First-principles data

[BEEF-vdW] MoPt3Pd3, (0001) film, about 9 Å thick (on the ordered crystal's own axes), with Au for the outermost Pd: work function = 5.41 eV